Computed values

formula, system, functional, remark, forward activation energy from the local minimum immediately preceding the transition state [eV], "Ea,rev from the local minimum directly following the TS [eV]"
reaction AlH2(acac)* → AlH2* + acac* on Ni2Al3(10-11), acac: acetylacetonate, non-spin-polarized r2SCAN+rVV10//rev-vdW-DF2 in VASP, the same calculation in rev-vdW-DF2 missed its lab check; these minima needn't be the lowest, 0.439, 0.067
reaction Al(C2H5)2Cl* → Al(C2H5)2* + Cl* on η2-CuAl(001), -, non-spin-polarized r2SCAN+rVV10//rev-vdW-DF2 in VASP, the same calculation in rev-vdW-DF2 missed its lab check; these minima needn't be the lowest, 0.738, 0.161
reaction COH* → OH* + C* on RuAl(110), -, non-spin-polarized r2SCAN+rVV10//rev-vdW-DF2 in VASP, the same calculation in rev-vdW-DF2 missed its lab check; these minima needn't be the lowest, 0.910, 1.384
the reaction HfH(NH)* → Hf(NH)* + H* on HfN(100), -, non-spin-polarized r2SCAN+rVV10//rev-vdW-DF2 in VASP, the same calculation in rev-vdW-DF2 missed its lab check; these minima needn't be the lowest, 1.121, 0.254